compound, space group, theory, remark, ΔHf [eV atom⁻¹]
Rb2MgSiO4, "I-42m, No. 121", MACE-MPA-0 (machine-learned potential), -, -2.24
ordered Na0.5K0.5TlBr2, "Cmmm, No. 65", LAK, -, -1.59
CaPdBr5, "C2/c, No. 15", HSE06, -, -1.17
Zr4RuAlN2, P-6m2, TM, doubtful: it includes the strain energy of another functional's geometry, -1.08